molybdenum phosphide (P6_3/mmc), under biaxial strain of +1% in the (0001) plane by DFT-LDA -> min. optical phonon freq. at Γ (imag. as negative) 180.6 cm-1
MoRu3NiSi7 (Pmm2) by PET-OMat-S (machine-learned potential) (remark: doubtful: it relaxed to a cell whose proportions differ from the given one's by over 8%) -> min. optical phonon freq. at Γ (imag. as negative) 70.63 cm-1
MgSc3Pt2 (P4/mmm) by PET-OMat-S (machine-learned potential) -> min. optical phonon freq. at Γ (imag. as negative) 62.11 cm-1
Cs2La2TeSe3 (P3m1) by optPBE-vdW -> min. optical phonon freq. at Γ (imag. as negative) 29.89 cm-1
Cd3HgZn4Te8 (R3m) by Stillinger-Weber (force field) -> min. optical phonon freq. at Γ (imag. as negative) 17.59 cm-1
YInOSe2 (P4/nmm) by MACE-MPA-0 (machine-learned potential) -> min. optical phonon freq. at Γ (imag. as negative) 27.40 cm-1
Sc4AuAg2Al (R-3m) by GGA-PBEsol -> min. optical phonon freq. at Γ (imag. as negative) 47.08 cm-1
Ba2ZnSO6 (R-3m) by PET-MAD-S 1.6 (machine-learned potential) -> min. optical phonon freq. at Γ (imag. as negative) 79.88 cm-1